Formula; Case; Method; Remark; ¹⁷O NMR quadrupolar coupling parameter C_Q [MHz]
amorphous InGaZnO4 of low density (5.24 g/cm³); "O atom (bonded to 1 In, 1 Ga and 1 Zn; 3.26 Å from the defect) at an O vacancy holding one H (charge +1; as H on metal; the missing O was bonded to 1 Ga and 2 Zn; nearest metals Ga at 1.9 Å, Zn at 2.1 Å, Zn at 2.2 Å, Zn at 3.0 Å and Ga at 3.0 Å)"; HSE06 on r²SCAN geometries; "such values missed their lab check; a learned potential made the glass; includes a lasting rearrangement of the glass"; 4.40